Computed values

crystal & space group & method & density of states within about 0.2 eV of the Fermi energy [states/eV per atom] & Voigt–Reuss–Hill shear modulus [GPa] & aggregate Young's modulus Y (VRH) [GPa] & direction-averaged Drude plasma frequency [eV] & direction-averaged ρλ [10⁻¹⁶ Ω m²] & polycrystalline Poisson's ratio ν (Hill average) \\
\hline
monoclinic yttrium cobalt germanide (Y$_{2}$CoGe$_{3}$) & Cm & PBEsol & 0.564 & 50.66 & 129.1 & 2.776 & 21.60 & 0.274 \\